Simulation summary

rhombohedral C₆Cu₃LiNa₂ [R32] | GGA-PBEsol | ΔHf 0.44 eV atom⁻¹